DFT results

When CaIrO3-type Mn2O3 is calculated with DFT (r2SCAN), the net moment is 1.6 μB per atom.